compound & symmetry & case & method & result \\
\hline
BaPdAuGe2 & Cmme & K(Ba), 1/6 substitution & GGA-PBEsol & near-Fermi-level density of states (DOS, window half-width ≈ 0.4 eV) 0.500 states/eV per atom \\
(110)-oriented Ba2CdAsBi surface & Cmc21 & t_film = 18.3 Å & GGA-PBEsol & calculated band gap Eg 0.37 eV \\